## stibnite Sb<sub>2</sub>S<sub>3</sub> (Pnma, #62), substitutional Al impurity at the Sb site, 4c site, 5-fold coordinated by sulfur, average site–S distance 2.70 Å
r2SCAN+rVV10 with HSE06 band edges results
remark: a lower state may be missing
ZPL (h⁺ capture at q = -2): 1.34 eV
reorganization energy for hole capture by the q = -2 defect: 0.61 eV
average phonon energy for hole capture in charge state -2: 13 meV
HR factor S, lower limit (h⁺ capture, charge state -2): 45.1
classical energy barrier for hole capture by multiphonon emission at charge -2: 0.22 eV
emission FWHM at 300 K for hole capture in charge state -2: 0.42 eV

## AlEt3 adsorbed on bare β-Si3N4(0001), coverage 0.67 per nm², reacted: split into Al (on N) and 3 × C2H5 (on Si), 3 Al-C bonds opened
r2SCAN+rVV10 results
remark: not checked against measurements; counts from the monomer, though the vapour can be largely dimers; the surface is metastable, as it has a lower form; other products may be lower
reactive chemisorption energy, gas-phase reference (negative = exothermic): -8.29 eV

## bixbyite In2O3 (Ia-3), Mo on In's site next to interstitial O, charge 0, C1 symmetry, local vibrational mode: the highest of 6
DFT (r2SCAN) results
remark: its lab check passed, but had no case like this
ν<sub>harm</sub>(¹⁸O) − ν<sub>harm</sub>(¹⁶O) for isotopic substitution of the defect O: -26.4 cm⁻¹
Δω<sub>harm</sub> (¹⁶O → ¹⁸O, one O at 2.39 Å from the defect O): -6.4 cm⁻¹

## amorphous 1:3:6 indium-gallium-zinc oxide, Zn atom (with a share of the trapped electrons; neighbours O at 1.99, 2.13 and 2.15 Å; H at 2.20 Å; nearest metal Zn at 2.53 Å; 1.63 Å from the defect) at an O vacancy holding one H (charge -1; as H on metal; the missing O was bonded to 1 In, 1 Ga and 2 Zn; nearest metals Zn at 1.6 Å, Zn at 1.8 Å, Ga at 2.2 Å, In at 2.3 Å and Zn at 2.6 Å)
LAK ΔSCF on r2SCAN geometries results
remark: not checked against measurements; a learned potential made the glass; it may ionize in a larger cell; metals trap two of the electrons, and in HSE06 such forms are almost never as stable as charge +1; without the cell's charged background, about 0.2 eV higher per unit of positive charge
zinc 2p core-level binding energy minus its mean value in the film without defects: -0.24 eV

## otherwise clean Si<sub>0.5</sub>Ge<sub>0.5</sub>(001)(2×1) of an unrelaxed epilayer lattice-locked to silicon, −2.0% biaxial strain, reaction AsH2* → AsH* + H* (decomposition of an adsorbed fragment; the group's H moves to a surface Si atom that is two bonds from its site, and its As atom bonds to a surface Ge atom that is two bonds from its site) at the two atoms of one dimer (Si-AsH2 and Si-H), surface supercell of 2.36 nm²
RPBE//r2SCAN+rVV10 results
remark: r2SCAN+rVV10 missed its lab check on barriers; a state with two lone dangling bonds may have a lower, spin-polarized form; one random arrangement of the alloy; the reference surface relaxed to a lower form
backward reaction barrier: 0.49 eV

## amorphous InGaZnO<sub>4</sub> with 6.9 OH/nm², band of the In-O stretch of OH bonded to Hf and In (one mode per cell) at the reacting site after the step O-HfCl3* + H2O → O-HfCl2(OH)* + HCl (earlier: HfCl4 binds at O-H and loses Cl as HCl), simulation cell of 1.2 nm²
rev-vdW-DF2 results
remark: such values missed their lab check in r2SCAN+rVV10; one small patch, and a learned potential made the glass; other bonds also changed, which the equation doesn't show; the product may have lower forms
harmonic frequency: 480 cm⁻¹

## Ge(111) capped by a monolayer of Br, one on each topmost Ge, etch step (*Ge)2GeBr2 + HF(g) → (*Ge)GeBr2F + *GeH (HF breaking the Ge-Ge back bond; once the site has reacted with 1 Br2), cell area 1.25 nm²
RPBE//r2SCAN+rVV10 results
remark: r2SCAN+rVV10 missed its lab check on barriers; a barrierless path may exist; a higher saddle may lie on the way; an adsorbed atom starts beneath the surface; includes the strain of a crowded layer; its electronic state is in doubt; other bonds change too; the path was followed in a higher electronic state; the saddle covers only a later part of the step; the saddle covers only part of the step
backward reaction barrier: 0.79 eV

## amorphous SiO_x (x = 1.5) in a supercell of composition Si<sub>44</sub>O<sub>66</sub>, reaction Si-O + HCl → Si-Cl + H-O of one molecule with one Si-O bond, one site chosen for a low TS energy: bond length 1.66 Å, Si under attack bound to 3 O and 1 Si, departing O bound to 2 Si, ∠Si–O–Si = 121°
r2SCAN+rVV10 results
remark: not checked against measurements; the glass is a bond-switching model
energy of the pre-reaction complex relative to the gas-phase molecule and the bare glass: -0.10 eV